First-principles data

Task: estimate the r2SCAN ΔSCF on r2SCAN+rVV10 geometries result for a Ti atom (in C6H16N2Ti; bonded to 2 N, and to 2 O of the surface) of the adsorbed product of the step O-H* + O-Ti(NEtMe)3* → (O)2Ti(NEtMe)2* + HNEtMe (earlier: Ti(NEtMe)4 binds at O-H and loses NEtMe as HNEtMe) on TiO2(001) (anatase, hydroxylated, terminal OH at 4.7 nm⁻²) (coverage 0.78 per nm²) (remark: its lab check passed, but had no case like this; the real surface's full reconstruction is left out; its calibration, in a metal, may not carry over; the product may have lower forms; less sure for a transition metal in a compound).
Answer: core-level Ti 2p3/2 binding energy (from the vacuum level of the adsorbate-free surface, calibrated to one measured line) 461.82 eV